Compound	Symmetry	Case	Method	Result
lead sesquioxide (Pb₂O₃)	P2₁/c, no. 14	(010) slab, film thickness 11.5 Å	DFT (PBE)	mean distance to the nearest neighbour 2.183 Å; distance between the film's outermost nuclei 10.80 Å; shortest distance between two atoms 2.060 Å
ordered WTe₁.₅S₀.₅	-	two-dimensional structure	DFT (PBEsol)	mean distance to the nearest neighbour 2.595 Å; height between the outermost atoms 4.222 Å; lattice constant a 6.680 Å; lattice constant b 12.18 Å; mean distance from Te to its 3 nearest neighbours 2.745 Å; mean distance from S to its 3 nearest neighbours 2.451 Å
SnBiSbSe₄	R3m, no. 160	two-dimensional structure, 2L	rVV10	mean distance to the nearest neighbour 2.942 Å; height between the outermost atoms 23.81 Å; mean spacing of the layers 13.20 Å
RuSeTe	Pmn21	(100) surface, 5.9 Å film	DFT (PBE)	mean distance to the nearest neighbour 2.462 Å; distance between the film's outermost nuclei 4.109 Å; shortest distance between two atoms 2.353 Å